Calculated properties

[r²SCAN+rVV10] Gd1 I1 S1 (#59): elastic shear modulus = 14 GPa, modulus of elasticity = 34 GPa
[DFT-r2SCAN] YNi2Al3 (P6/mmm): elastic shear modulus = 78 GPa, modulus of elasticity = 194 GPa
[r²SCAN+rVV10] Cl9 Cs3 Hg2 Mn1 (#164): elastic shear modulus = 16 GPa, modulus of elasticity = 42 GPa
[DFT-r2SCAN] B1 Te1 Zr2 (#194): elastic shear modulus = 86 GPa, modulus of elasticity = 209 GPa
[r²SCAN+rVV10] Cu1 I3 (#13): elastic shear modulus = 11 GPa, modulus of elasticity = 27 GPa
[DFT-r2SCAN] Ge2 Mn1 Sc1 (#55): elastic shear modulus = 69 GPa, modulus of elasticity = 163 GPa
[DFT-r2SCAN] Cu3 Pt4 Sn1 (#139): elastic shear modulus = 67 GPa, modulus of elasticity = 182 GPa
[DFT-r2SCAN] Ti6Zn7 (R-3m): elastic shear modulus = 74 GPa, modulus of elasticity = 184 GPa
[DFT-r2SCAN] As1 Cd1 P1 (#33): elastic shear modulus = 26 GPa, modulus of elasticity = 68 GPa
[DFT-r2SCAN] Ag2 Hg1 Se4 Si1 (#121): elastic shear modulus = 14 GPa, modulus of elasticity = 38 GPa
[DFT-PBEsol] N3 Ti1 Zr2 (#71): elastic shear modulus = 165 GPa, modulus of elasticity = 412 GPa
[r²SCAN+rVV10] Cu2 Hg1 Se2 Si1 Te2 (#5): elastic shear modulus = 24 GPa, modulus of elasticity = 64 GPa
[r²SCAN+rVV10] CuBS2 (I-42d): elastic shear modulus = 70 GPa, modulus of elasticity = 177 GPa
[DFT-r2SCAN] Ru3 Si2 W1 (#123): elastic shear modulus = 144 GPa, modulus of elasticity = 372 GPa
[r²SCAN+U] Mn3 Nd4 Ni1 O12 (#2): elastic shear modulus = 77 GPa, modulus of elasticity = 202 GPa
[DFT-PBEsol] Ca8Ge7AsO24 (P-1): elastic shear modulus = 102 GPa, modulus of elasticity = 258 GPa
[DFT-r2SCAN] Al3 Cu2 (#164): elastic shear modulus = 65 GPa, modulus of elasticity = 165 GPa
[r²SCAN+rVV10] Ti5Bi (Cmmm): elastic shear modulus = 46 GPa, modulus of elasticity = 120 GPa
[DFT-r2SCAN] N6 Ta3 Zr1 (#11): elastic shear modulus = 151 GPa, modulus of elasticity = 386 GPa
[DFT-PBEsol] Cr1 Nb2 Sb5 Ti8 (#97): elastic shear modulus = 66 GPa, modulus of elasticity = 171 GPa
[DFT-r2SCAN] La1 O6 Rh1 Te1 (#163): elastic shear modulus = 54 GPa, modulus of elasticity = 144 GPa
[DFT-r2SCAN] GaAl2P3 (P3m1): elastic shear modulus = 53 GPa, modulus of elasticity = 134 GPa
[DFT-r2SCAN] O3 Sc1 V1 (#73): elastic shear modulus = 86 GPa, modulus of elasticity = 226 GPa
[DFT-r2SCAN] Dy1 O1 P1 Zn1 (#166): elastic shear modulus = 63 GPa, modulus of elasticity = 160 GPa